DFT results

compound & symmetry & case & method & avg. 1NN radial relaxation around the defect (+ outward, − inward) [angstrom] & maximum host-atom displacement [angstrom] \\
\hline
tetragonal Y₂ZnAl & No. 123 & neutral Y antisite on the Al site (YAl), supercell size: 32 atoms & DFT-r2SCAN & 0.160 & 0.207 \\